Computed values

compound & case & method & remark & largest harmonic wavenumber of the hydrogen vibrations [cm^-1] & Bader charge of H [e] \\
\hline
O vacancy occupied by a single H atom in a-InGaZnO4 & +1 charge state, H–Ga and H–In bond lengths 1.58 and 2.43 Å, shortest H···O distance 2.61 Å & r²SCAN & a learned potential made the glass; this method's wavenumbers just missed their lab check & 1818 & -0.44 \\